{"compound": "Fe₇Ti₃O₁₅", "space_group": "#2", "method": "r2SCAN+U", "calculated E_g [eV]": 1.40}
{"compound": "CdAl₂", "space_group": "#164", "method": "r²SCAN", "calculated E_g [eV]": 0.00}
{"compound": "SmBi₂O₄Br", "space_group": "#123", "method": "HSEsol", "remark": "4f levels left out", "calculated E_g [eV]": 2.04}
{"compound": "As₂O₅", "space_group": "#92", "method": "HSE", "calculated E_g [eV]": 3.72}
{"compound": "Ba7Sr8SbO2(O2)15", "space_group": "P1", "method": "r2SCAN0", "calculated E_g [eV]": 3.80}
{"compound": "SrFe2(P2O7)2", "space_group": "P-1", "method": "HSE", "calculated E_g [eV]": 3.92}
{"compound": "Ba5Ti2N6", "space_group": "P-1", "method": "HSE", "calculated E_g [eV]": 2.42}
{"compound": "Ni₃RhSi₄", "space_group": "#6", "method": "r²SCAN", "calculated E_g [eV]": 0.00}
{"compound": "wulfenite (PbMoO₄)", "method": "evGW0", "calculated E_g [eV]": 4.66}
{"compound": "K₃GaV₂O₈", "space_group": "#164", "method": "r2SCAN+rVV10", "calculated E_g [eV]": 3.77}
{"compound": "Ba2GeS4", "space_group": "P21/m", "method": "DD-r2SCANH with spin-orbit coupling", "calculated E_g [eV]": 4.25}
{"compound": "HfMo₂O₈", "space_group": "#12", "method": "HSE", "calculated E_g [eV]": 4.40}